Within DFT-r2SCAN, Gd3NbO7 (Pc) is found to have a paramagnetic Curie temperature θp of -11 K.